Calculated properties

Compound  Space group  Functional  Refractive index at long wavelengths  Electronic permittivity  Refractive index at 589 nm  Birefringence at long wavelengths  Birefringence at 589 nm  Abbe number
F6Ni2Pd  P4_2/mnm  r2SCAN+U shifted to the HSE06 gap  1.62  2.64  1.64  0.028  0.029  41